HSE06 band edges on the r2SCAN+rVV10 line-up gives a shorted ferroelectric capacitor of (001)-oriented HfO$_{2}$ (space group Pca2_1) with SrO-terminated SrVO$_{3}$(001) electrodes (8 cation planes thick, cubic perovskite SrVO3 strained to fit the film, abrupt single-domain model, polarization counted from cubic fluorite) (remark: this method missed its lab check; the electrode is strained by up to 7.2%; sensitive to spin) an electron barrier height for polarization directed away from the interface of 2.46 eV, an electron injection barrier at the electrode to which the polarization points of 2.97 eV, a hole SBH at the interface on the tail side of the polarization vector of 3.74 eV and a hole barrier Φ$_{h}$ at the interface with positive bound polarization charge of 3.23 eV. PBEsol on r2SCAN+rVV10 geometries gives a short-circuited Pt(001)/BaTiO$_{3}$(001)/Pt(001) capacitor with a tetragonal P4mm film (16 cation planes from TiO$_{2}$ at the bottom to BaO at the top, Pt (fcc) strained to the film's in-plane cell, sharp-interface monodomain model, P directed bottom to top after flipping spontaneously) (remark: the same calculation in HSE06 missed its lab check; a band edge may be pinned at the Fermi level) an electron barrier height for polarization directed away from the interface of 0.29 eV, an electron injection barrier at the electrode to which the polarization points of 0.87 eV, a hole SBH at the interface on the tail side of the polarization vector of 1.55 eV and a hole barrier Φ$_{h}$ at the interface with positive bound polarization charge of 0.97 eV. HSE06 band edges on the r2SCAN+rVV10 line-up gives a zero-bias junction of w-Ga$_{0.67}$Sc$_{0.33}$N(0001) with Ti-terminated TiN(111) on both sides (8-cation-layer film, minority cations ordered in zigzag chains, rocksalt TiN electrodes strained to the film lattice, monodomain) (remark: this method missed its lab check; an interface reacted) an electron barrier height for polarization directed away from the interface of 1.68 eV, an electron injection barrier at the electrode to which the polarization points of 0.95 eV, a hole SBH at the interface on the tail side of the polarization vector of 2.60 eV and a hole barrier Φ$_{h}$ at the interface with positive bound polarization charge of 3.33 eV. HSE06 band edges on the r2SCAN+rVV10 line-up gives a short-circuited metal-insulator-metal stack of hexagonal wurtzite Al$_{0.67}$Sc$_{0.33}$N(0001) with SrO-terminated SrMoO$_{3}$(001) on both sides (8 cation planes thick, ordered alloy with zigzag chains of the rarer cation, cubic perovskite SrMoO3 strained to fit the film, abrupt single-domain model) (remark: this method missed its lab check; an electrode reconstructed; sensitive to spin; carriers spilled into the film in r2SCAN+rVV10, so barriers and fields reflect a pinned band edge, not the interface) an electron barrier height for polarization directed away from the interface of 2.24 eV, an electron injection barrier at the electrode to which the polarization points of -0.52 eV, a hole SBH at the interface on the tail side of the polarization vector of 0.94 eV and a hole barrier Φ$_{h}$ at the interface with positive bound polarization charge of 3.70 eV. TASK on r2SCAN+rVV10 geometries predicts that (0001)-oriented wurtzite AlN between shorted (110)-oriented platinum electrodes (8 cation layers thick, fcc Pt strained to match the film, abrupt interfaces, single domain) (remark: the same calculation in HSE06 missed its lab check; an electrode reconstructed) has an electron barrier height for polarization directed away from the interface of 4.48 eV, an electron injection barrier at the electrode to which the polarization points of 4.33 eV, a hole SBH at the interface on the tail side of the polarization vector of 1.52 eV and a hole barrier Φ$_{h}$ at the interface with positive bound polarization charge of 1.68 eV. RPBE on r2SCAN+rVV10 geometries gives a zero-bias junction of w-GaN(0001) with Ta-terminated TaN(111) on both sides (B1-phase TaN strained in plane to the film's lattice parameters, 8 cation layers in the film, monodomain) (remark: the same calculation in HSE06 missed its lab check; an interface reacted; a band edge is near the Fermi level in r2SCAN+rVV10, so carriers may spill into the film; in GaN, electron barriers came out too high and hole barriers too low) an electron barrier height for polarization directed away from the interface of 0.39 eV, an electron injection barrier at the electrode to which the polarization points of -0.05 eV, a hole SBH at the interface on the tail side of the polarization vector of 1.65 eV and a hole barrier Φ$_{h}$ at the interface with positive bound polarization charge of 2.08 eV. LDA on r2SCAN+rVV10 geometries predicts that a metal–ferroelectric–metal stack (P4mm KNbO$_{3}$ (001) film, TiC (001) electrodes, short-circuited) (16 cation planes thick, ending in NbO2 below and KO above, rock-salt TiC strained to fit the film, abrupt single-domain model, polarized away from the top interface) (remark: the same calculation in HSE06 missed its lab check; the electrode is strained by up to 8.1%; sensitive to the k-mesh; carriers spilled into the film in r2SCAN+rVV10, so barriers and fields reflect a pinned band edge, not the interface) has an electron barrier height for polarization directed away from the interface of 0.06 eV, an electron injection barrier at the electrode to which the polarization points of -0.46 eV, a hole SBH at the interface on the tail side of the polarization vector of 1.46 eV and a hole barrier Φ$_{h}$ at the interface with positive bound polarization charge of 1.97 eV. HSE06 band edges on the r2SCAN+rVV10 line-up predicts that a shorted capacitor of wurtzite GaN (0001) between WSi2(110) electrodes (8 cation planes thick, tetragonal WSi2 strained to fit the film, abrupt single-domain model) (remark: this method missed its lab check; the electrode is strained by up to 6.1%; an electrode reconstructed; in GaN, electron barriers came out too high and hole barriers too low) has an electron barrier height for polarization directed away from the interface of 0.86 eV, an electron injection barrier at the electrode to which the polarization points of 1.78 eV, a hole SBH at the interface on the tail side of the polarization vector of 2.37 eV and a hole barrier Φ$_{h}$ at the interface with positive bound polarization charge of 1.45 eV. PBEsol with a finer k-mesh on r2SCAN+rVV10 geometries gives a shorted metal-ferroelectric-metal structure of Pca2_1 Hf$_{0.5}$Zr$_{0.5}$O$_{2}$(001) with Mo(110) as top and bottom electrodes (abrupt-interface single-domain slab with 8 cation planes, ordered cation arrangement, film lattice imposed in plane on bcc Mo, zero of polarization at cubic fluorite, 1/2 O inserted at the top interface per topmost cation, P toward the bottom electrode) (remark: the same calculation in HSE06 missed its lab check) an electron barrier height for polarization directed away from the interface of 1.18 eV, an electron injection barrier at the electrode to which the polarization points of 1.17 eV, a hole SBH at the interface on the tail side of the polarization vector of 2.85 eV and a hole barrier Φ$_{h}$ at the interface with positive bound polarization charge of 2.86 eV. r2SCAN+rVV10 gives (0001)-oriented wurtzite Al$_{0.67}$Sc$_{0.33}$N between shorted (110)-oriented iridium electrodes (single-domain film of 8 cation layers, minority cations ordered in zigzag chains, sharp interfaces, fcc Ir electrodes strained to the film lattice) (remark: the same calculation in HSE06 missed its lab check) an electron barrier height for polarization directed away from the interface of 1.82 eV, an electron injection barrier at the electrode to which the polarization points of 1.17 eV, a hole SBH at the interface on the tail side of the polarization vector of 1.32 eV and a hole barrier Φ$_{h}$ at the interface with positive bound polarization charge of 1.97 eV. RPBE on r2SCAN+rVV10 geometries gives a shorted metal-ferroelectric-metal structure of Pca2_1 Hf$_{0.5}$Zr$_{0.5}$O$_{2}$(111) with Ru(0001) as top and bottom electrodes (6-cation-layer ordered-alloy film, hcp Ru coherently strained to it, single domain, abrupt interfaces, cubic fluorite as the polarization reference, 1/2 N added at the top contact per cation of the outermost layer, polarized upward) (remark: the same calculation in HSE06 missed its lab check) an electron barrier height for polarization directed away from the interface of 1.67 eV, an electron injection barrier at the electrode to which the polarization points of 1.94 eV, a hole SBH at the interface on the tail side of the polarization vector of 2.47 eV and a hole barrier Φ$_{h}$ at the interface with positive bound polarization charge of 2.20 eV. HSE06 band edges on the r2SCAN+rVV10 line-up gives a short-circuited Fe(001)/BaTiO$_{3}$(001)/Fe(001) capacitor with a tetragonal P4mm film (single-domain TiO$_{2}$-terminated slab, 17 cation layers thick, bcc Fe constrained to the slab's in-plane lattice, abrupt contacts) (remark: this method missed its lab check; carriers spilled into the film in r2SCAN+rVV10, so barriers and fields reflect a pinned band edge, not the interface) an electron barrier height for polarization directed away from the interface of 0.46 eV, an electron injection barrier at the electrode to which the polarization points of 0.20 eV, a hole SBH at the interface on the tail side of the polarization vector of 2.87 eV and a hole barrier Φ$_{h}$ at the interface with positive bound polarization charge of 3.12 eV. PBEsol with a finer k-mesh on r2SCAN+rVV10 geometries predicts that a shorted capacitor of wurtzite Zn0.67Mg0.33O (0001) between N-ended NbN(111) electrodes (8 cation planes thick, ordered alloy with zigzag chains of the rarer cation, rock-salt NbN strained to fit the film, abrupt single-domain model) (remark: the same calculation in HSE06 missed its lab check; an electrode reconstructed; a band edge is near the Fermi level in r2SCAN+rVV10, so carriers may spill into the film) has an electron barrier height for polarization directed away from the interface of -0.20 eV, an electron injection barrier at the electrode to which the polarization points of -0.03 eV, a hole SBH at the interface on the tail side of the polarization vector of 1.83 eV and a hole barrier Φ$_{h}$ at the interface with positive bound polarization charge of 1.66 eV. r2SCAN+rVV10 predicts that a shorted capacitor of polar (Pca21) Hf0.5Zr0.5O2 (001) between Ti-ended TiN(111) electrodes (8 cation planes thick, ordered alloy, rock-salt TiN strained to fit the film, abrupt single-domain model, polarization counted from cubic fluorite, with 1/2 O added for each outermost cation at its top interface, polarized away from the top interface) (remark: the same calculation in HSE06 missed its lab check; the film became distorted at an interface) has an electron barrier height for polarization directed away from the interface of 0.66 eV, an electron injection barrier at the electrode to which the polarization points of 0.52 eV, a hole SBH at the interface on the tail side of the polarization vector of 3.92 eV and a hole barrier Φ$_{h}$ at the interface with positive bound polarization charge of 4.06 eV. LDA on r2SCAN+rVV10 geometries gives a short-circuited Pt(001)/PbTiO$_{3}$(001)/Pt(001) capacitor with a tetragonal P4mm film (17 cation planes thick, ending in TiO2, fcc Pt strained to fit the film, abrupt single-domain model, with Hf in place of all the outermost cations at its top interface, polarized toward the top interface) (remark: the same calculation in HSE06 missed its lab check) an electron barrier height for polarization directed away from the interface of 0.84 eV, an electron injection barrier at the electrode to which the polarization points of 1.37 eV, a hole SBH at the interface on the tail side of the polarization vector of 0.84 eV and a hole barrier Φ$_{h}$ at the interface with positive bound polarization charge of 0.31 eV. PBEsol with a finer k-mesh on r2SCAN+rVV10 geometries predicts that a shorted capacitor of polar (Pca21) Hf0.5Zr0.5O2 (001) between Al(110) electrodes (8 cation planes thick, ordered alloy, fcc Al strained to fit the film, abrupt single-domain model, polarization counted from cubic fluorite) (remark: the same calculation in HSE06 missed its lab check; the electrode is strained by up to 6.9%; an electrode reconstructed) has an electron barrier height for polarization directed away from the interface of 0.84 eV, an electron injection barrier at the electrode to which the polarization points of 1.15 eV, a hole SBH at the interface on the tail side of the polarization vector of 3.21 eV and a hole barrier Φ$_{h}$ at the interface with positive bound polarization charge of 2.90 eV.